Computed values

Within LAK, Bh-ordered CoPt (6 GPa) is found to have an electronic DOS in a window of about ±0.2 eV centered on the Fermi energy of 0.769 states/eV per atom, a ⟨vF⟩ of 4.573 10⁵ m/s, a degree of spin polarisation around EF of -66.04 % and a largest single-site spin moment (m_max) of 2.130 Bohr magnetons. When CoPt (CuAuI type, P4/mmm) at ambient pressure is measured, the ordered moment is 1.6 μB (for Co, ordered).
CoCuIn₃ (space group P3m1) ((112̄0) plane strained biaxially by +2%) was studied in PBEsol, where its electronic DOS in a window of about ±0.2 eV centered on the Fermi energy equals 0.421 states/eV per atom.
Within BLYP, ZrTaN₂ (space group R3̄m) (6 GPa) is found to have an electronic DOS in a window of about ±0.2 eV centered on the Fermi energy of 0.374 states/eV per atom and a ⟨vF⟩ of 8.889 10⁵ m/s.
MgCu2-type CaAl₂ was studied in PBE, where its electronic DOS in a window of about ±0.2 eV centered on the Fermi energy equals 0.471 states/eV per atom.